| formula | space group | system | theory | remark | result |
|---|---|---|---|---|---|
| trigonal Pt3Te4 | P-3m1 | - | r2SCAN+D4 | - | energy of formation -0.27 eV per atom |
| trigonal Ta6Si2O11 | P-3m1 | - | DFT (r2SCAN) | - | net moment 0.00 μB per atom |
| Sc5O4 | P-3m1 | (01-12) surface | DFT (r2SCAN) | - | work function 2.73 eV |
| monoclinic Tl2NiTiO6 | P21/c | - | r2SCANh | - | computed band gap 1.47 eV |
| cubic Sc3MgRu4 | Im-3m | - | DFT (r2SCAN) | - | density 7.34 g/cm³; energy above competing phases 96 meV/atom; cohesive energy 5.22 eV/atom; states at Fermi level 0.97 per eV per atom |
| orthorhombic Na5InSe4 (111) surface | Pbca | - | r2SCAN+rVV10 | - | surface energy 0.36 J/m² |
| triclinic Y2Ti2O7 | P-1 | - | DFT (r2SCAN) | without LO-TO splitting | top optical phonon 819 cm⁻¹ |
| hexagonal Nb5C4N | P-6m2 | - | DFT (r2SCAN) | - | volume 11.2 Å³ per atom |
| rhombohedral Cs4BaSr3Sb3AsO12 | R3 | - | DFT (r2SCAN) | - | computed least direct gap 3.72 eV |
| rhombohedral LaMoN3 | R3c | - | hybrid DFT (HSE06) | - | computed band gap 1.96 eV |
| trigonal LaPr4GaH4 | P-3m1 | - | DFT (PBEsol) | - | energy of formation -0.36 eV per atom |
| Cs4Al2O5 | Pnma | - | DFT (r2SCAN) | - | density 4.76 g/cm³; energy above competing phases 26 meV/atom; cohesive energy 4.51 eV/atom |
| orthorhombic HfZrRuPtSb2 | Pmm2 | - | DFT (r2SCAN) | - | energy of formation -0.98 eV per atom |
| orthorhombic NaMgPdAgSb2 | Pmm2 | - | r2SCAN+rVV10 | - | bulk modulus 66 GPa |
| tetragonal CuBe2AlS4 | I-4 | - | DFT (r2SCAN) | - | energy of formation -1.08 eV per atom |
| monoclinic YMnNbO6 | Cm | - | HSE06, on the structure from r2SCAN | - | electronic permittivity 4.87 |
| monoclinic CdBe5Se6 (100) surface | P21 | - | DFT (r2SCAN) | - | ionization potential 6.25 eV |
| CdIn2GeAs4 | I-4 | - | hybrid DFT (HSE06) | - | computed least direct gap 0.10 eV |
| tetragonal MoTc4Si3 | I4/mcm | - | r2SCAN, harmonic | - | lowest optical phonon at Γ (negative if imaginary) by r2SCAN 70 cm⁻¹; highest phonon at Γ without the LO shift by r2SCAN 524 cm⁻¹; lowest phonon among the waves that double the cell (negative if imaginary) by r2SCAN 33 cm⁻¹; most imaginary phonon (negative, or 0 if there is none) by r2SCAN 0 cm⁻¹; top of the phonon spectrum by r2SCAN 525 cm⁻¹; mean phonon frequency by r2SCAN 230 cm⁻¹ |
| hexagonal BiO2 | P63/mmc | spin polarization neglected | DFT (r2SCAN) | - | energy of formation -0.72 eV per atom |
| Hf2Ni | I4/mcm | (332) surface, no spin | DFT (r2SCAN) | - | work function 3.98 eV |
| Li3YSb2 | P-3m1 | (01-13) surface | r2SCAN+rVV10 | - | surface energy 0.75 J/m² |
| Ba3TiO5 | P4/ncc | - | r2SCAN+U | - | net moment 0.00 μB per atom |
| PtTiO4 | Cmmm | temperature: 300 | r2SCAN+U | - | lattice thermal conductivity along c at 300 K by the Boltzmann equation in r2SCAN+U 44.97 W/(m K) |